Computed values

bare Rh(111), ordered monolayer of the amine C8H19N (R-NH2 → RNH2*, R = octyl), 5.36 molecules per nm², 1 per cell / optB88-vdW on rev-vdW-DF2 geometries (remark: not checked against measurements) / reaction energy per molecule relative to the uncoated surface and gas-phase molecules (negative = favorable): -1.80 eV
bare m-HfO2(001) surface, ordered monolayer of the phosphonic acid C6H6F9O3P (R-PO(OH)2 → RPO3H* + H*, R = 1H,1H,2H,2H-perfluorohexyl, H* on a surface anion), 3.79 molecules per nm², 1 per cell / BEEF-vdW on rev-vdW-DF2 geometries (remark: not checked against measurements; the surface may rebuild to a lower form) / reaction energy per molecule relative to the uncoated surface and gas-phase molecules (negative = favorable): -3.16 eV